Simulation summary

## a-HfO₂/a-InGaZnO₄ stack, O atom (bonded to 1 Ga at 1.84 Å and 2 In at 2.12 to 2.17 Å; 5.5 Å from the defect's centre; 3.4 Å into the amorphous InGaZnO4 from the interface) at an O vacancy (charge 0; 6.5 Å into the amorphous InGaZnO4 from the interface) in a stack
HSE06 ΔSCF results
remark: atoms' shifts narrowly missed their lab check; one small model of the interface
core-level O 1s binding-energy shift (relative to the same atom without the defect): -0.09 eV

## the gas-phase reaction AsH2(OiPr) → AsH2(OH) + propene
transition-state theory on PBE0-D3(BJ) results
remark: not checked against measurements
log10 of the high-pressure rate constant in s⁻¹ (200 °C): -13.0
log10 of the high-pressure rate constant in s⁻¹ (300 °C): -8.3
log10 of the high-pressure rate constant in s⁻¹ (400 °C): -5.0

## gas-phase dissociative electron attachment e⁻ + ScH(vinyl)2 → Sc(vinyl)2⁻ (rearranged) + H
PBE0-D3(BJ)//ωB97X-D3(BJ) results
remark: not checked against measurements
thermochemical threshold energy at 0 K: 2.53 eV

## organosilicate glass (SiCOH) with one methyl group to three Si (modelled as Si30C10O55H30), reaction Si-O + H2O → Si-OH + H-O of one molecule with one Si-O bond, at one 1.6 Å bond picked as typical, with the attacked Si bonded to 4 O, and the leaving O to 2 Si at an angle of 145° to the bond, in the product
r²SCAN+rVV10 results
remark: the glass is a bond-switching model
Bader charge of the attacked Si: 3.26 e
Bader charge of the leaving O: -1.48 e
Bader charge of the molecule's O: -1.46 e
Bader charge of the transferred H: 0.66 e

## reaction Ni(iPr-dad)2(g) + 1/2 Si2H6(g) → NiSi(s) + 10/3 CH3CHCH2(g) + 2 CH3CN(g) + 2 HCN(g) + 7/2 H2(g), iPr-dad: 1,4-diisopropyl-1,4-diazabutadiene
optB88-vdW//rev-vdW-DF2 results
remark: this method missed its lab check, putting depositions too far uphill
electronic reaction energy: 5.62 eV
reaction free energy with each gas at 1 bar (200 °C): -2.58 eV
reaction free energy with each gas at 1 bar (300 °C): -4.07 eV
reaction free energy with each gas at 1 bar (400 °C): -5.55 eV

## clean (111) facet of Pt, MoOCl4 adsorbed, 1.07 nm² cell
transition-state theory on optB88-vdW//r²SCAN+rVV10 results
remark: not checked against measurements; its electronic state is in doubt
Arrhenius activation energy of molecular desorption (250 °C): 1.71 eV
log10 of the rate constant of molecular desorption in s⁻¹ (150 °C): -3.2
log10 of the rate constant of molecular desorption in s⁻¹ (250 °C): 0.7
log10 of the rate constant of molecular desorption in s⁻¹ (350 °C): 3.3
log10 of the rate constant of molecular desorption in s⁻¹ (450 °C): 5.2

## C adatom defect in free-standing monolayer h-BN
dielectric-dependent range-separated hybrid r²SCAN results
remark: the conduction band edge is a weakly bound state; such values missed their lab check
transition level below conduction band (+1/0): 5.80 eV
transition level below conduction band (0/-1): 3.02 eV
transition level below conduction band (-1/-2): 0.74 eV

## c-indium oxide, substitutional phosphorus impurity at the oxygen site, charge +5, P relaxed off the site, like an interstitial beside a vacancy
HSE06 (partly with r²SCAN force constants) + T-matrix results
remark: not checked against measurements; the defect's scattering is probably a little low; a weak resonance can come from the cell's size; rough, as an atom is too loosely held to be harmonic
resonant phonon-scattering frequency: 1.0 THz

## amorphous multicomponent oxide with In, Ga and Zn cations in a mole ratio of 1:1:2, Zn atom (bonded to 4 O; 3.57 Å from the defect) at an O vacancy (charge 0; the missing O was bonded to 1 Ga and 2 Zn; nearest metals Ga at 1.5 Å, Zn at 1.6 Å, Zn at 2.0 Å, Zn at 3.5 Å and Zn at 3.6 Å)
r2SCAN results
remark: not checked against measurements; a learned potential made the glass; with the core hole its sign may differ
initial-state Zn 1s binding-energy shift (relative to its element's mean in the defect-free film): 0.20 eV
initial-state Zn 1s binding-energy shift (relative to the same atom without the defect): -0.04 eV

## interstitial B at the coincidence interface of Si-terminated CoSi2(111) with β-Si3N4(0001), one solute atom per 0.49 nm², matched at 4:1 surface cells, rotated by 0°, Si3N4 strained by -1.2% and -1.2%
r2SCAN results
remark: not checked against measurements; an idealized interface, with no sites tried inside the Si3N4; the fracture surfaces are metastable
free-surface segregation energy from an interstitial site in bulk CoSi2 (negative if bound) (solute on the CoSi2 fracture surface): -1.88 eV

## InMe3 adsorbed on Ru(0001), with a full layer of H in fcc hollows, coverage 0.99 per nm², intact
vdW-DF2 results
remark: not checked against measurements
adsorption energy (negative if bound): -0.53 eV

## amorphous multicomponent oxide with In, Ga and Zn cations in a mole ratio of 1:3:2, O atom (of a hydroxyl; neighbours Ga at 1.84 Å (which has 4 O), Zn at 2.15 Å (4 O), In at 2.64 Å (5 O); H at 0.994 Å; 0.99 Å from the defect) at interstitial H (charge -1; as a hydroxyl; nearest metals Ga at 2.3 Å, Zn at 2.6 Å, Ga at 2.7 Å, Zn at 2.9 Å and Zn at 3.3 Å)
LAK ΔSCF on r²SCAN geometries results
remark: a learned potential made the glass; metals trap two of the electrons, and in HSE06 such forms are almost never as stable as charge +1; without the cell's charged background, about 0.2 eV higher per unit of positive charge
core-level O 1s binding-energy shift (relative to its element's mean in the defect-free film): 0.49 eV

## the reaction Sc(N(CH3)2)* → Sc* + N(CH3)2* on Al/Sc-terminated Al3Sc(111)
harmonic transition-state theory on rev-vdW-DF2 results
remark: this method missed its lab check on barriers
log10 of the forward rate constant in s⁻¹ (200 °C): -0.3
log10 of the forward rate constant in s⁻¹ (300 °C): 2.1
log10 of the forward rate constant in s⁻¹ (400 °C): 3.7
log10 of the backward rate constant in s⁻¹ (300 °C, per site at unit coverages): 10.1

## ditantalum silicide [I4/mcm], carbon in an interstitial position
r²SCAN + defect scattering theory results
remark: not checked against measurements; spin-orbit coupling would change it
residual resistivity in the dilute limit (averaged over directions): 36.3 μΩ cm per at.%
residual resistivity in the dilute limit (along a): 42.1 μΩ cm per at.%
residual resistivity in the dilute limit (along c): 24.7 μΩ cm per at.%

## polar o-ZrO₂ with 6.25% of the cations replaced by Ga and 1.56% of the O sites left vacant as compensation, (001) film at +2% biaxial strain, one quasi-random Zr30Ga2O63 cell
r²SCAN+rVV10 results
effective coordination number of Ga: 4.6
mean bond length of Ga: 1.944 Å
effective coordination number of Zr: 6.3
mean bond length of Zr: 2.145 Å
effective coordination number of O: 3.2
mean bond length of O: 2.133 Å

## fluorinated (0001)-oriented alpha-phase Al₂O₃, fluorine areal density 15.3×10¹⁴ cm⁻², reaction Al(C2H5)* + 2 F* → Al vacancy + AlF2(C2H5)(g) at a top Al atom (originally bonded to 3 O and 3 F), 1.37 nm² cell
rev-vdW-DF2//r²SCAN+rVV10 results
remark: not checked against measurements
desorption energy of the etch product: 2.66 eV

## amorphous SiO₂ with 4.1×10¹⁴ OH/cm², reaction O-H* + MoO2Cl2 → O-MoO2Cl* + HCl at a full inhibitor layer of 2,2,6,6-tetramethyl-3,5-heptanedione (enol) (bound by Hthd + OH* → C11H19O2* + H2O; 1.4 per nm²), 1.45 nm² cell, gas at 10 Pa
transition-state theory on r²SCAN+rVV10 results
remark: not checked against measurements; one patch of a glass that a learned potential made; the reference layer relaxed to a lower form; the slab has a lower form; with estimated vibrations
Arrhenius activation energy of the reaction from the adsorbed state (400 °C): 0.81 eV
log10 of the prefactor of the reaction from the adsorbed state in s⁻¹ (400 °C): 13.2
log10 of the rate constant of the reaction from the adsorbed state in s⁻¹ (400 °C): 7.2
log10 of the reverse rate constant in s⁻¹ (400 °C): 10.5
Arrhenius activation energy of desorption of the gaseous product (400 °C): 0.34 eV
log10 of the prefactor of desorption of the gaseous product in s⁻¹ (400 °C): 15.3

## amorphous In-Zn oxide (In:Zn = 1:2), Zn atom (bonded to 4 O; 3.46 Å from the defect) at an O vacancy (charge +2; the missing O was bonded to 4 In; nearest metals In at 2.1 Å, In at 2.2 Å, In at 2.4 Å, In at 2.8 Å and Zn at 3.0 Å)
HSE06 on r²SCAN geometries results
remark: such values missed their lab check; a learned potential made the glass; includes a lasting rearrangement of the glass; the sign means little, as η is near 1
quadrupole coupling C_Q of ⁶⁷Zn: 18.9 MHz

## interstitial H near the SiO₂/4H-SiC interfaces on both polar faces, 2.0 Å into the amorphous SiO2 from interface 2, the C face, (000-1), of 4H-SiC against SiO2, bonded to 1 O at charge +1, bonded to 1 C at charge -1, Fermi level at the VBM of 4H-SiC, against H2 molecules
HISS results
remark: one site in one model; not checked against measurements
formation energy (charge +1): -1.12 eV

## tetragonal (P42/nmc) HfO2 with Y on 12.5% of the cation sites, Si on 6.25% of the cation sites and compensating vacancies on 3.12% of the O sites, stress-free, one quasi-random Hf26Y4Si2O62 cell
PBEsol results
remark: the same calculation in r2SCAN+rVV10 missed its lab check; the tetragonal cell is distorted, and is tetragonal only on average; the cell is held, and may deform if free
mean static permittivity (at fixed strain): 29.8
lowest principal static permittivity (at fixed strain): 23.5
middle principal static permittivity (at fixed strain): 28.6
highest principal static permittivity (at fixed strain): 37.2

## CH₂OH_ad → HCHO_ad + H_ad on Al-terminated γ-TiAl (110)
harmonic transition-state theory on rev-vdW-DF2 results
remark: this method missed its lab check on barriers
log10 of the forward rate constant in s⁻¹ (200 °C): 9.1
log10 of the forward rate constant in s⁻¹ (300 °C): 9.7
log10 of the forward rate constant in s⁻¹ (400 °C): 10.1
log10 of the backward rate constant in s⁻¹ (300 °C, per site at unit coverages): -3.2

## underdense amorphous InGaZnO₄ of density 5.53 g/cm³, Zn atom (bonded to 4 O; 1.85 Å from the defect) at an O vacancy (charge 0; the missing O was bonded to 1 In, 1 Ga and 1 Zn; nearest metals Ga at 1.6 Å, In at 1.8 Å, Zn at 1.9 Å, Zn at 3.1 Å and Zn at 3.1 Å)
LAK on r²SCAN geometries results
remark: such values missed their lab check; a learned potential made the glass; includes a lasting rearrangement of the glass
quadrupole coupling C_Q of ⁶⁷Zn: -11.6 MHz

## H/Si₀.₅Ge₀.₅(100)-(2×1) with two H per dimer, one on each atom, C atom (in C12H15Ru; bonded to H and 2 C; one of 3 alike) of reacted (benzene)(1,3-cyclohexadiene)ruthenium (turned into C12H15Ru (with H from the slab, on Si)), coverage 0.82 per nm²
r²SCAN on r²SCAN+rVV10 geometries results
remark: one random arrangement of the alloy; other products may be lower; less sure, as electrons probably drifted into a level that the hole pulls down
Bader charge of C (with the core hole, counting its charge): -1.23 e
adsorbate's gain of Bader electrons with the core hole (which overstates the charge transfer): 0.29

## dissociation of adsorbed CH₃C(O)O into adsorbed CH₂C(O)O and H on Rh(211)
r²SCAN+rVV10//rev-vdW-DF2 results
remark: the same calculation in rev-vdW-DF2 missed its lab check; the slab's lower magnetic state isn't used
activation barrier from the adsorbed reactant: 1.03 eV